First-principles data

Crystal, System, Method, Remark, Result
amorphous Ga-Zn oxide (Ga:Zn = 1:1), "Ga atom (bonded to 4 O; 2.74 Å from the defect) at interstitial H (charge -1; as H on metal; nearest metals Zn at 1.7 Å, Ga at 1.8 Å, Zn at 2.6 Å, Ga at 2.7 Å and Zn at 2.7 Å)", LAK on r²SCAN geometries, such values missed their lab check; a learned potential made the glass; usually not the lowest form at this charge, ⁷¹Ga QCC (C_Q) -15.7 MHz
amorphous Ga-Zn oxide (Ga:Zn = 2:1), "Ga atom (bonded to 4 O at 1.83 to 1.87 Å) (the 2nd highest in coupling of 3 such), defect-free, quenched sample 6", HSE06 on r²SCAN geometries, such values missed their lab check; a learned potential made the glass, ⁷¹Ga QCC (C_Q) -11.9 MHz
a-InGaZnO (In:Ga:Zn = 5:1:6), "Ga atom (bonded to 4 O; 3.80 Å from the defect) at an O vacancy holding two H (charge +2; as one H on metal and a hydroxyl; the missing O was bonded to 4 Zn; nearest metals Zn at 1.9 Å, Zn at 1.9 Å, Zn at 2.0 Å, Zn at 2.0 Å and Ga at 3.6 Å)", HSE06 on r²SCAN geometries, such values missed their lab check; a learned potential made the glass, ⁷¹Ga QCC (C_Q) -10.6 MHz
a-InGaZnO (In:Ga:Zn = 2:1:2), "Ga atom (bonded to 4 O; 3.69 Å from the defect) at interstitial H (charge +1; as a hydroxyl; nearest metals Ga at 2.4 Å, Zn at 2.4 Å, Ga at 2.9 Å, Zn at 3.0 Å and In at 3.3 Å)", HSE06 on r²SCAN geometries, such values missed their lab check; a learned potential made the glass, ⁷¹Ga QCC (C_Q) -15.5 MHz
amorphous In-Ga-Zn oxide (In:Ga:Zn = 3:2:1), "Ga atom (bonded to 4 O at 1.82 to 1.86 Å), defect-free, quenched sample 7", HSE06 on r²SCAN geometries, "such values missed their lab check; a learned potential made the glass; the sign means little, as η is near 1", ⁷¹Ga QCC (C_Q) 8.3 MHz
a-InGaZnO (In:Ga:Zn = 1:1:4), "Ga atom (bonded to 4 O; 3.97 Å from the defect) (the lower in coupling of 2 such) at an O vacancy with one H 4.2 Å away (charge -1; as H on metal; the missing O was bonded to 4 Zn; the metals nearest to the vacant site are Zn at 1.5 Å, Zn at 1.7 Å, In at 2.1 Å, Zn at 2.7 Å and Zn at 3.3 Å)", LAK on r²SCAN geometries, "such values missed their lab check; a learned potential made the glass; it may ionize in a larger cell; metals trap two of the electrons, and in HSE06 such forms are almost never as stable as charge +1", ⁷¹Ga QCC (C_Q) 8.9 MHz
amorphous Ga-Zn oxide (Ga:Zn = 5:1), "Ga atom (bonded to 6 O at 1.93 to 2.25 Å), defect-free, quenched sample 6", r2SCAN, such values missed their lab check; a learned potential made the glass, ⁷¹Ga QCC (C_Q) 13.5 MHz; EFG asymmetry parameter η 0.23
a-InGaZnO (In:Ga:Zn = 1:4:1), "Ga atom (bonded to 4 O at 1.81 to 1.87 Å), defect-free, quenched sample 3", r2SCAN, "such values missed their lab check; a learned potential made the glass; the sign means little, as η is near 1", ⁷¹Ga QCC (C_Q) 11.0 MHz; EFG asymmetry parameter η 1
amorphous Ga2O3, "Ga atom (bonded to 5 O; 3.74 Å from the defect) at interstitial H (charge -1; as H on metal; nearest metals Ga at 1.6 Å, Ga at 2.3 Å, Ga at 3.0 Å, Ga at 3.1 Å and Ga at 3.2 Å)", HSE06 on r²SCAN geometries, such values missed their lab check; a learned potential made the glass; usually not the lowest form at this charge, ⁷¹Ga QCC (C_Q) -16.1 MHz
In-Ga-O in the amorphous phase (In:Ga at. ratio 1:2), "Ga atom (bonded to 4 O at 1.81 to 1.92 Å) (the lower in coupling of 2 such), defect-free, quenched sample 6", r2SCAN, such values missed their lab check; a learned potential made the glass, ⁷¹Ga QCC (C_Q) 19.5 MHz; EFG asymmetry parameter η 0.35
amorphous In-Ga oxide (In:Ga = 3:1), "Ga atom (bonded to 4 O; 3.81 Å from the defect) at an O vacancy (charge +2; the missing O was bonded to 3 In and 1 Ga; nearest metals In at 2.2 Å, Ga at 2.2 Å, In at 2.3 Å, In at 2.5 Å and In at 3.3 Å)", LAK on r²SCAN geometries, such values missed their lab check; a learned potential made the glass; the structure isn't a minimum in HSE06, ⁷¹Ga QCC (C_Q) 13.3 MHz
amorphous In-Ga-Zn oxide (In:Ga:Zn = 2:3:1), "Ga atom (bonded to 4 O; 3.90 Å from the defect) at an O vacancy (charge 0; the missing O was bonded to 2 Ga and 1 Zn; nearest metals Ga at 0.9 Å, Ga at 2.0 Å, Zn at 2.2 Å, Zn at 2.9 Å and Ga at 3.2 Å)", LAK on r²SCAN geometries, such values missed their lab check; a learned potential made the glass; includes a lasting rearrangement of the glass, ⁷¹Ga QCC (C_Q) -15.3 MHz